Within TM, SrAs2Se2S2 (space group P1) is found to have an energy of mixing from SrAs2S4 and SrAs2Se4 in the P1 structure of -2.056 meV/atom.
Within hybrid DFT (HSE06), triclinic SrAs₂SeS₃ (space group P1, no. 1) is found to have an energy of mixing from SrAs2S4 and SrAs2Se4 in the P1 structure of -4.797 meV/atom.